First-principles data

Mn3CoNi4 (space group No. 123), +3% biaxial strain parallel to (001); r2SCAN; D(E) averaged from about 0.2 eV below to about 0.2 eV above E_F: 0.492 states/eV per atom; spin polarization P close to the Fermi level: -44.44 %; largest on-site spin moment: 3.625 μ_B